With r²SCAN+rVV10, we obtain for TlYSiS4 (P2_12_12_1) a field gradient Vzz (Tl) of 7.54 ×10²¹ V/m², a field gradient's asymmetry (Tl) of 0.23, a field gradient Vzz (Y) of -3.57 ×10²¹ V/m², a field gradient's asymmetry (Y) of 0.97, a field gradient Vzz (Si) of -1.12 ×10²¹ V/m² and a field gradient's asymmetry (Si) of 0.61.